DFT results

ωB97X-D3(BJ) run on gas-phase reaction Ru(acac)2(CO) + cyclo[NHSiH2NHSiH2] → RuH(cyclo[NSiH2NHSiH2])(acac)2(CO), second reactant: a molecular model of a silazane ring of two Si; surface modeled: silicon nitride; acac: acetylacetonate (remark: the product's new H bridges the metal and a ligand's carbon; a species has a lower, rearranged form; the path may end in a higher isomer of the product) finished: q(Ru) (Hirshfeld, product) = 0.57 e